H-terminated Ge(110) (apart from the reaction site), band of the antisymmetric Ge-B stretch of BH2 bonded to two Ge (mixed with the motion of the slab's own bonds; one mode per cell) at the reacting site after the step B2H6(g) → BH3* + BH3(g) (at two bonded surface atoms (bare Ge and bare Ge)), in-plane cell area of 1.4 nm² by DFT (PBEsol) (remark: the product may have lower forms) → harmonic vibrational frequency 308 cm⁻¹
hydroxylated (-111) surface of monoclinic ZrO2 with 4.5 bridging OH groups per nm², band of the Zr-O stretch of O bonded to Hf and Zr (mixed with the antisymmetric Zr-O stretch of O bonded to Hf and three Zr; the lower in wavenumber of 2 such; one mode per cell) at the reacting site after the step O-H* + O-HfCl3* → (O)2HfCl2* + HCl (earlier: HfCl4 binds at O-H and loses Cl as HCl), in-plane cell area of 1.3 nm² by rev-vdW-DF2 (remark: such values missed their lab check in r2SCAN+rVV10; the product may have lower forms; less sure, as it couples to atoms that were held) → harmonic vibrational frequency 640 cm⁻¹
hexagonal La2O3 (space group P-3m1), vacancy of La next to interstitial H, charge -2, C1 but nearly Cs symmetry, local vibrational mode: the 2nd highest of 3, a bend or wag of H across its bond to O by PBEsol at r²SCAN's lattice → harmonic frequency 600 cm⁻¹
amorphous SiO2 with 4.1 OH per nm², band of the bend of OH bonded to Si (mixed with the motion of the slab's own bonds; the lower in wavenumber of 2 such; one mode per cell) at the reacting site before the step O-H* + Si(nPr)Cl3 → O-Si(nPr)Cl2* + HCl, 1.5 nm² cell by DFT (PBEsol) (remark: such values missed their lab check in r2SCAN+rVV10; one small patch, and a learned potential made the glass; less sure, as it couples to atoms that were held) → harmonic vibrational frequency 812 cm⁻¹
hydroxylated (001) surface of monoclinic HfO2 with 7.6 bridging OH groups per nm², band of the bend of OH bonded to two Hf (the 2nd highest in wavenumber of 3 such; 4 modes per cell), in-plane cell area of 1.1 nm² by HSE06-D3(BJ) (remark: such values missed their lab check in r2SCAN+rVV10) → intensity-weighted band center in the harmonic approximation 722 cm⁻¹
(0001)-oriented α-Al2O3 with a hydroxylated surface (15.3 bridging OH sites/nm²), band of the Al-O stretch of OH bonded to two Al (mixed with the bend of OH bonded to two Al; one mode per cell) at the reacting site after the step O-H* + SiPh(OMe)3 → O-SiPh(OMe)2* + MeOH, in-plane cell area of 1.4 nm² by DFT (PBEsol) (remark: such values missed their lab check in r2SCAN+rVV10; the product may have lower forms; less sure, as it couples to atoms that were held) → harmonic vibrational frequency 696 cm⁻¹
4H-SiC (space group P63mc), Mg on Si's site next to interstitial O, 4H polytype, charge -1, Cs symmetry, local vibrational mode: the highest of 2, mainly a stretch of C-O by PBEsol at r²SCAN's lattice → harmonic frequency 1269 cm⁻¹
wurtzite gallium nitride, interstitial oxygen atom, charge -2, C3v symmetry, local vibrational mode: the 3rd highest of 3 found about its light atoms, degenerate, in a phonon gap by PBEsol at r²SCAN's lattice (remark: its lab check passed, but had no case like this) → harmonic frequency 409 cm⁻¹
Si(100)-(2×1), with one H on each dimer atom, band of the symmetric C-H stretch of CH3 bonded to O (2 modes per cell) at the reacting site after the step Si-H* + SiPh(OMe)3 → Si-SiPh(OMe)2* + MeOH, 1.2 nm² cell by r²SCAN+rVV10 (remark: the product may have lower forms) → intensity-weighted band center in the harmonic approximation 2972 cm⁻¹, anharmonic wavenumber estimated from a Morse potential 2838 cm⁻¹, harmonic vibrational frequency upon H-to-D isotopic substitution 2132 cm⁻¹
pristine Mo(110), band of the umbrella of CH3 bonded to Si (one mode per cell) at the reacting site after the step SiHMe3 → SiMe3* + H*, in-plane cell area of 1.1 nm² by r²SCAN+rVV10 (remark: such values missed their lab check in r2SCAN+rVV10; the product may have lower forms) → harmonic vibrational frequency 1245 cm⁻¹, harmonic vibrational frequency upon H-to-D isotopic substitution 972 cm⁻¹
OH-terminated amorphous InGaZnO4 (6.9 OH nm⁻²), band of the C-C stretch of CH3 bonded to C (one mode per cell) at the reacting site before the step O-H* + O-ZnEt* → (O)2Zn* + C2H6 (earlier: ZnEt2 binds at O-H and loses Et as C2H6), in-plane cell area of 1.2 nm² by DFT (PBEsol) (remark: such values missed their lab check in r2SCAN+rVV10; one small patch, and a learned potential made the glass) → harmonic vibrational frequency 1015 cm⁻¹
zinc-blende gallium phosphide, magnesium–oxygen complex (Mg_Ga–O_P), charge 0, C3v symmetry, local vibrational mode: the highest of 2, shared by the defect's Mg and O by DFT (r2SCAN) (remark: the cell may be too small; may lie within the host's longitudinal optical band) → harmonic frequency 409 cm⁻¹, harmonic wavenumber for a supercell of 64 lattice sites with single-k-point sampling 410 cm⁻¹, harmonic vibrational wavenumber after ²⁴Mg → ²⁶Mg substitution of the defect Mg atom 407 cm⁻¹